Computed values

Q: What does r2SCAN+rVV10 give for a (210) slab of GaMg2SbN4 [Pc] (remark: may be polar)?
A: The surface energy is 2.02 J m-2.

Task: estimate the r2SCAN+U result for the (001) surface of Ca6ZnMnO8 [P4/mmm].
Answer: surface energy 0.72 J m-2

Task: estimate the r2SCAN+rVV10 result for a (0001) slab of In3Se [R-3m].
Answer: surface energy 0.50 J m-2

Task: estimate the r2SCAN+rVV10 result for a (131) slab of La3AsS6 [Cmc2_1].
Answer: surface energy 0.64 J m-2